Relaxed structures from a DFT study of GeTe (R3m); polar rhombohedral structure, in biaxial tension in (10-10)

They can include metastable forms, forms that only their symmetry keeps from distorting, and reference structures, such as a clean host or a free molecule. Many lattices were held, and may come from another functional.

The crystal (GeTe), relaxed in r2SCAN with its biaxial tensile strain held at 0.8% and its other strains free:
{"group": "Cm", "cell": {"a": 7.222, "b": 4.223, "c": 4.409, "beta": 122.64}, "sites": [["Ge", "2a", 0.2694, 0.5, 0.3058], ["Te", "2a", 0.2306, 0, 0.6942]]}

The crystal (GeTe), relaxed in r2SCAN with its biaxial tensile strain held at 2% and its other strains free:
{"group": "Cm", "cell": {"a": 7.174, "b": 4.274, "c": 4.415, "beta": 121.69}, "sites": [["Ge", "2a", 0.2711, 0.5, 0.3088], ["Te", "2a", 0.2289, 0, 0.6912]]}

The crystal (GeTe), relaxed in r2SCAN with its biaxial tensile strain held at 4% and its other strains free:
{"group": "Cm", "cell": {"a": 7.095, "b": 4.357, "c": 4.427, "beta": 120.14}, "sites": [["Ge", "2a", 0.2736, 0.5, 0.3138], ["Te", "2a", 0.2264, 0, 0.6862]]}

The crystal (GeTe), relaxed in r2SCAN with its biaxial tensile strain held at 6% and its other strains free:
{"group": "Cm", "cell": {"a": 7.013, "b": 4.441, "c": 4.442, "beta": 118.64}, "sites": [["Ge", "2a", 0.2753, 0.5, 0.3185], ["Te", "2a", 0.2247, 0, 0.6815]]}

The crystal (GeTe), relaxed in r2SCAN with its biaxial tensile strain held at 8% and its other strains free:
{"group": "Cm", "cell": {"a": 6.928, "b": 4.525, "c": 4.46, "beta": 117.14}, "sites": [["Ge", "2a", 0.2769, 0.5, 0.3232], ["Te", "2a", 0.2231, 0, 0.6768]]}

The crystal (GeTe), relaxed in r2SCAN with its biaxial tensile strain held at 10% and its other strains free:
{"group": "Cm", "cell": {"a": 6.84, "b": 4.609, "c": 4.478, "beta": 115.62}, "sites": [["Ge", "2a", 0.2782, 0.5, 0.3278], ["Te", "2a", 0.2218, 0, 0.6722]]}

The crystal (GeTe), relaxed in r2SCAN with its biaxial tensile strain held at 12% and its other strains free:
{"group": "Cm", "cell": {"a": 6.744, "b": 4.692, "c": 4.494, "beta": 114.04}, "sites": [["Ge", "2a", 0.2793, 0.5, 0.3324], ["Te", "2a", 0.2207, 0, 0.6676]]}

The crystal (GeTe), relaxed in r2SCAN with its biaxial tensile strain held at 14% and its other strains free:
{"group": "Cm", "cell": {"a": 6.65, "b": 4.776, "c": 4.515, "beta": 112.51}, "sites": [["Ge", "2a", 0.2803, 0.5, 0.3371], ["Te", "2a", 0.2197, 0, 0.6629]]}

The crystal (GeTe), relaxed in r2SCAN with its biaxial tensile strain held at 16% and its other strains free:
{"group": "Cm", "cell": {"a": 6.559, "b": 4.86, "c": 4.536, "beta": 110.97}, "sites": [["Ge", "2a", 0.2813, 0.5, 0.3416], ["Te", "2a", 0.2187, 0, 0.6584]]}

The crystal (GeTe), relaxed in r2SCAN with its biaxial tensile strain held at 20% and its other strains free:
{"group": "Cm", "cell": {"a": 6.375, "b": 5.028, "c": 4.579, "beta": 107.79}, "sites": [["Ge", "2a", 0.2172, 0, 0.6486], ["Te", "2a", 0.2828, 0.5, 0.3515]]}

The crystal (GeTe), relaxed in r2SCAN with its biaxial tensile strain held at 22% and its other strains free:
{"group": "Cm", "cell": {"a": 6.29, "b": 5.111, "c": 4.598, "beta": 106.09}, "sites": [["Ge", "2a", 0.2162, 0, 0.6437], ["Te", "2a", 0.2838, 0.5, 0.3563]]}

The crystal (GeTe), relaxed in r2SCAN with its biaxial tensile strain held at 18% and its other strains free:
{"group": "Cm", "cell": {"a": 6.469, "b": 4.944, "c": 4.557, "beta": 109.39}, "sites": [["Ge", "2a", 0.2177, 0, 0.6536], ["Te", "2a", 0.2823, 0.5, 0.3464]]}

The crystal (GeTe), relaxed in PBEsol with its biaxial tensile strain held at 0.8% and its other strains free:
{"group": "Cm", "cell": {"a": 7.181, "b": 4.198, "c": 4.236, "beta": 124.07}, "sites": [["Ge", "2a", 0.2622, 0.5, 0.2857], ["Te", "2a", 0.2378, 0, 0.7143]]}

The crystal (GeTe), relaxed in PBEsol with its biaxial tensile strain held at 2% and its other strains free:
{"group": "Cm", "cell": {"a": 7.131, "b": 4.248, "c": 4.241, "beta": 123.16}, "sites": [["Ge", "2a", 0.2643, 0.5, 0.2895], ["Te", "2a", 0.2357, 0, 0.7105]]}

The crystal (GeTe), relaxed in PBEsol with its biaxial tensile strain held at 4% and its other strains free:
{"group": "Cm", "cell": {"a": 7.049, "b": 4.331, "c": 4.252, "beta": 121.68}, "sites": [["Ge", "2a", 0.2669, 0.5, 0.2956], ["Te", "2a", 0.2331, 0, 0.7044]]}

The crystal (GeTe), relaxed in PBEsol with its biaxial tensile strain held at 6% and its other strains free:
{"group": "Cm", "cell": {"a": 6.963, "b": 4.414, "c": 4.264, "beta": 120.18}, "sites": [["Ge", "2a", 0.269, 0.5, 0.3016], ["Te", "2a", 0.231, 0, 0.6984]]}

The crystal (GeTe), relaxed in PBEsol with its biaxial tensile strain held at 8% and its other strains free:
{"group": "Cm", "cell": {"a": 6.866, "b": 4.497, "c": 4.274, "beta": 118.61}, "sites": [["Ge", "2a", 0.2705, 0.5, 0.3072], ["Te", "2a", 0.2295, 0, 0.6928]]}

The crystal (GeTe), relaxed in PBEsol with its biaxial tensile strain held at 10% and its other strains free:
{"group": "Cm", "cell": {"a": 6.753, "b": 4.581, "c": 4.278, "beta": 116.87}, "sites": [["Ge", "2a", 0.2718, 0.5, 0.3126], ["Te", "2a", 0.2282, 0, 0.6874]]}

The crystal (GeTe), relaxed in PBEsol with its biaxial tensile strain held at 12% and its other strains free:
{"group": "Cm", "cell": {"a": 6.627, "b": 4.664, "c": 4.279, "beta": 115.0}, "sites": [["Ge", "2a", 0.2728, 0.5, 0.318], ["Te", "2a", 0.2272, 0, 0.682]]}

The crystal (GeTe), relaxed in PBEsol with its biaxial tensile strain held at 14% and its other strains free:
{"group": "Cm", "cell": {"a": 6.501, "b": 4.747, "c": 4.276, "beta": 112.98}, "sites": [["Ge", "2a", 0.2739, 0.5, 0.3231], ["Te", "2a", 0.2261, 0, 0.6769]]}

The crystal (GeTe), relaxed in PBEsol with its biaxial tensile strain held at 18% and its other strains free:
{"group": "Cm", "cell": {"a": 6.249, "b": 4.914, "c": 4.272, "beta": 108.74}, "sites": [["Ge", "2a", 0.2244, 0, 0.6664], ["Te", "2a", 0.2756, 0.5, 0.3336]]}

The crystal (GeTe), relaxed in PBEsol with its biaxial tensile strain held at 20% and its other strains free:
{"group": "Cm", "cell": {"a": 6.106, "b": 4.997, "c": 4.273, "beta": 106.53}, "sites": [["Ge", "2a", 0.2247, 0, 0.6608], ["Te", "2a", 0.2753, 0.5, 0.3392]]}

The crystal (GeTe), relaxed in PBEsol with its biaxial tensile strain held at 16% and its other strains free:
{"group": "Cm", "cell": {"a": 6.379, "b": 4.831, "c": 4.282, "beta": 111.07}, "sites": [["Ge", "2a", 0.2746, 0.5, 0.3285], ["Te", "2a", 0.2254, 0, 0.6715]]}

The crystal (GeTe), relaxed in RPBE with its biaxial tensile strain held at 0.8% and its other strains free:
{"group": "Cm", "cell": {"a": 7.352, "b": 4.295, "c": 4.521, "beta": 122.48}, "sites": [["Ge", "2a", 0.2699, 0.5, 0.3087], ["Te", "2a", 0.2301, 0, 0.6913]]}

The crystal (GeTe), relaxed in RPBE with its biaxial tensile strain held at 2% and its other strains free:
{"group": "Cm", "cell": {"a": 7.305, "b": 4.346, "c": 4.526, "beta": 121.51}, "sites": [["Ge", "2a", 0.2718, 0.5, 0.3118], ["Te", "2a", 0.2282, 0, 0.6882]]}

The crystal (GeTe), relaxed in RPBE with its biaxial tensile strain held at 4% and its other strains free:
{"group": "Cm", "cell": {"a": 7.229, "b": 4.431, "c": 4.541, "beta": 120.0}, "sites": [["Ge", "2a", 0.2742, 0.5, 0.3169], ["Te", "2a", 0.2258, 0, 0.6831]]}

The crystal (GeTe), relaxed in RPBE with its biaxial tensile strain held at 6% and its other strains free:
{"group": "Cm", "cell": {"a": 7.159, "b": 4.516, "c": 4.564, "beta": 118.65}, "sites": [["Ge", "2a", 0.2761, 0.5, 0.3219], ["Te", "2a", 0.2239, 0, 0.6781]]}

The crystal (GeTe), relaxed in RPBE with its biaxial tensile strain held at 8% and its other strains free:
{"group": "Cm", "cell": {"a": 7.088, "b": 4.602, "c": 4.591, "beta": 117.35}, "sites": [["Ge", "2a", 0.2776, 0.5, 0.3269], ["Te", "2a", 0.2224, 0, 0.6731]]}

The crystal (GeTe), relaxed in RPBE with its biaxial tensile strain held at 10% and its other strains free:
{"group": "Cm", "cell": {"a": 7.01, "b": 4.687, "c": 4.62, "beta": 116.06}, "sites": [["Ge", "2a", 0.2788, 0.5, 0.3317], ["Te", "2a", 0.2212, 0, 0.6683]]}

The crystal (GeTe), relaxed in RPBE with its biaxial tensile strain held at 12% and its other strains free:
{"group": "Cm", "cell": {"a": 6.936, "b": 4.772, "c": 4.653, "beta": 114.86}, "sites": [["Ge", "2a", 0.2799, 0.5, 0.3367], ["Te", "2a", 0.2201, 0, 0.6633]]}

The crystal (GeTe), relaxed in RPBE with its biaxial tensile strain held at 18% and its other strains free:
{"group": "Cm", "cell": {"a": 6.712, "b": 5.028, "c": 4.798, "beta": 112.15}, "sites": [["Ge", "2a", 0.2807, 0.5, 0.3524], ["Te", "2a", 0.2193, 0, 0.6476]]}

The crystal (GeTe), relaxed in RPBE with its biaxial tensile strain held at 14% and its other strains free:
{"group": "Cm", "cell": {"a": 6.863, "b": 4.857, "c": 4.699, "beta": 113.91}, "sites": [["Ge", "2a", 0.2804, 0.5, 0.3419], ["Te", "2a", 0.2196, 0, 0.6581]]}

The crystal (GeTe), relaxed in RPBE with its biaxial tensile strain held at 16% and its other strains free:
{"group": "Cm", "cell": {"a": 6.789, "b": 4.942, "c": 4.756, "beta": 113.2}, "sites": [["Ge", "2a", 0.2802, 0.5, 0.3473], ["Te", "2a", 0.2198, 0, 0.6527]]}
